The etch step *Ta + *F → TaF(g) (the Ta is an adatom, and takes F from the terrace) on Ta(110) with a terrace F density of 0.8 per nm² (simulation cell with a 1.23 nm² cross-section parallel to the surface) was studied in rev-vdW-DF2//r2SCAN+rVV10 (remark: not checked against measurements; its electronic state is in doubt), where its reaction energy including product desorption equals 6.03 eV, its ΔE_r for forming the adsorbed products, before they desorb equals 0.03 eV and its E_des(product) equals 6.00 eV. the Cp-forming step cyclo[CH(SiI3)CHCHCHCH]* → (Cp)* + SiI3* at the Si-terminated ZrSi2(021) surface (c < a < b axis convention) was studied in RPBE//rev-vdW-DF2 (remark: not checked against measurements), where its reaction energy E_rxn, non-interacting separate adsorbates equals -0.38 eV. Within rev-vdW-DF2, the reaction iPr-dad* + O* → CH3CH(CH3)NCHCHNC(CH3)CH3* + OH* on Ni(111) (iPr-dad: 1,4-diisopropyl-1,4-diazabutadiene) (remark: not checked against measurements) is found to have a reaction energy E_rxn, non-interacting separate adsorbates of 0.05 eV. the reaction Zr(cyclo[C(CH3)CHCCHCH])* → Zr* + cyclo[C(CH3)CHCCHCH]* on Al-terminated D023-ZrAl3(110) was studied in r2SCAN+rVV10//rev-vdW-DF2 (remark: this method puts whole depositions too far uphill), where its reaction energy E_rxn, non-interacting separate adsorbates equals 1.75 eV.